Calculated properties

Crystal & System & Functional & Remark & Ir-Ir bond length (min) [Å] & Longest Ir–Ir bond [Å] & Surface–adsorbate Ir–Si bond length [Å] \\
\hline
(111) surface of iridium with 25% of its fcc hollows occupied by oxygen in a 2×2 superstructure & surface Ir atom (bonded to 9 Ir, and to Si of the adsorbate; 1.2 Å below the adsorbate-free surface's top heavy atom) beside reacted SiH3 (split into Si (on Ir and O), OH (with O from the slab, with no bond to the surface) and 2 × H (on Ir)), surface coverage 0.98 nm⁻² & r2SCAN+rVV10 & other products may be lower & 2.62 & 2.85 & 2.27 \\